Task: estimate the DFT-HSE06 result for a (001) slab of In2O5P (#2) (O-terminated, with In and In beneath, from the bulk band edges).
Answer: VBM depth below vacuum 6.1 eV

Q: What does r²SCAN with HSE06 band edges give for an Al vacancy in ordered Al2CSe0.5S0.5 (#82)?
A: The charge-state transition level (3+/2+) referenced to the VBM is 0.36 eV, the charge-state transition level (3+/2+) under the CBM is 1.93 eV, the charge-state transition level (2+/+) referenced to the VBM is 0.90 eV, the charge-state transition level (2+/+) under the CBM is 1.38 eV, the charge-state transition level (+/-) referenced to the VBM is 1.11 eV and the charge-state transition level (+/-) under the CBM is 1.17 eV.

Q: What does DD-RSH-CAM give for an O vacancy in cubic TaYBa2O6 (remark: further charges may be stable; The perfect crystal gains by a distortion that a defect or a carrier set off in another calculation, so it is probably unstable at 0 K, and these numbers are for the undistorted form)?
A: The charge-state transition level (2+/+) referenced to the VBM is 4.11 eV, the charge-state transition level (2+/+) under the CBM is 2.11 eV, the charge-state transition level (+/0) referenced to the VBM is 4.98 eV and the charge-state transition level (+/0) under the CBM is 1.24 eV.

Q: What does r²SCAN with HSE06 band edges give for Pb on Bi's site in Bi(BF4)3 (P63/m)?
A: The unpaired-electron count n_unp at a net charge of +1 is 0.00, the unpaired-electron count n_unp at a net charge of 0 is 1 and the unpaired-electron count n_unp at a net charge of -1 is 0.00.